Compound & Symmetry & System & Method & Remark & Result & experimental value \\
\hline
alpha-PbO2-type O$_{2}$Sn & - & - & LDA & doubtful & direction-averaged hole mass m$_{h}$ (harmonic mean) 2.188 m_0 & - \\
Mg$_{3}$SSe$_{2}$ & P-6m2 & - & r²SCAN+D4 & - & direction-averaged hole mass m$_{h}$ (harmonic mean) 0.607 m_0 & - \\
GeO$_{4}$PbRb$_{2}$ & C2 & - & mBJ & - & direction-averaged hole mass m$_{h}$ (harmonic mean) 3.583 m_0 & - \\
TiO2-II & Pbcn & -1% uniaxial strain along [010] & vdW-DF-cx & - & direction-averaged hole mass m$_{h}$ (harmonic mean) 2.049 m_0 & unstrained TiO2 (anatase, I41/amd): hole mass 0.8 m_e \\
alpha-cristobalite O$_{2}$Si & - & - & LDA & - & direction-averaged hole mass m$_{h}$ (harmonic mean) 1.899 m_0 & - \\
Se & P3$_{1}$21 & +1% uniaxial strain along [0001] & PBE+D3(BJ) & - & direction-averaged hole mass m$_{h}$ (harmonic mean) 0.232 m_0 & unstrained Se (trigonal, P3121): hole mass 1.4 m_e (density-of-states) \\
O3-NaCoO2 & R-3m & at 20 GPa & LDA (VWN) & - & direction-averaged hole mass m$_{h}$ (harmonic mean) 3.288 m_0 & - \\
Sr2SnTiO6 & Pmm2 & - & PBE & doubtful & direction-averaged hole mass m$_{h}$ (harmonic mean) 1.129 m_0 & - \\
ordered Sn$_{0.75}$Si$_{0.25}$O$_{2}$ & Cmmm & +1% biaxial strain in the (100) plane & PBE+D3(BJ) & - & direction-averaged hole mass m$_{h}$ (harmonic mean) 1.760 m_0; strain energy 3.450 meV/atom; mean in-plane stress (negative in compression) 4.646 GPa & - \\
MgCdZnO3 & P3m1 & +2% biaxial strain in the (11-20) plane & PBE+D3(BJ) & - & direction-averaged hole mass m$_{h}$ (harmonic mean) 1.086 m_0 & - \\
AlKMo$_{2}$O$_{8}$ & P-3m1 & +2.4% biaxial strain in the (0001) plane & PBE & doubtful & direction-averaged hole mass m$_{h}$ (harmonic mean) 3.042 m_0 & - \\
ordered Ga$_{0.5}$Al$_{0.5}$Sb & R3m & - & PBEsol & doubtful: the gap is so narrow that the bands may be inverted & direction-averaged hole mass m$_{h}$ (harmonic mean) 0.225 m_0 & - \\